Simulation summary

Within GGA-PBEsol, Na$_{2}$LiSb (#186) is found to have a formation energy per atom of -0.45 eV atom⁻¹.
Within r²SCAN, the (001) surface of Ni$_{2}$Cu$_{3}$ (#12) (12.1 Å film) (remark: doubtful) is found to have an electronic density of states near the Fermi level (within about 0.2 eV) of 0.847 states/eV per atom.
The (010) surface of RbTlTe (#62) (10.2 Å film) was studied in GGA-PBEsol, where its electron affinity χ equals 2.50 eV.
Within GGA-PBEsol, neutral antisite aluminum on the ruthenium sublattice (Al$_{Ru}$) in RuRhAgAl (#216) (32-atom cell, from the pure elements) (remark: doubtful: it includes the strain energy of another functional's geometry) is found to have a formation enthalpy of -1.56 eV.
The (001) surface of scheelite-type lead(II) tungstate (#88) (9.0 Å film) was studied in GGA-PBEsol, where its surface energy σ equals 0.33 J m⁻².
Within GGA-PBE, the (11$\bar{2}$0) surface of ZrTiVN$_{3}$ (#156) (6.1 Å film) is found to have an E$_{vac}$ − E$_{F}$ of 2.83 eV.
Within r2SCAN+rVV10, a neutral nitrogen vacancy (V$_{N}$) (next to 6 Sc) in Sc$_{3}$AlN$_{4}$ (#166) (32-atom cell) (remark: doubtful) is found to have a computed maximum gap around the Fermi energy of 0.324 eV.
Within SevenNet-l3i5 (machine-learned potential), a neutral oxygen interstitial (O$_{i}$) in MgCdZn$_{4}$O$_{6}$ (#8) (24-atom cell, from the pure elements) is found to have a formation enthalpy of 1.81 eV.
The (10$\bar{1}$0) surface of Na$_{2}$LiGa$_{3}$S$_{3}$Se$_{3}$ (#157) (11.1 Å film) was studied in PBE+D3(BJ) (remark: doubtful: the cells may differ in a second way, such as a distortion that only some of them made, so their differences needn't come from the stated change), where its electron affinity χ equals 4.01 eV.
The (11$\bar{2}$0) surface of MgZn$_{3}$S$_{2}$Se$_{2}$ (#156) (8.0 Å film) was studied in PBEsol+D3(BJ), where its electron affinity χ equals 3.54 eV.
Fe$_{3}$Co$_{2}$ (#69) was studied in PET-OMat-S (machine-learned potential), where its formation energy per atom equals -0.01 eV atom⁻¹.
Within GGA-PBE, indium incorporated on the aluminum sublattice (In$_{Al}$) (12-fold site) in Y$_{3}$Ti$_{3}$Al$_{2}$C$_{2}$ (#35) (1 in 6) is found to have an electronic density of states near the Fermi level (within about 0.4 eV) of 0.678 states/eV per atom.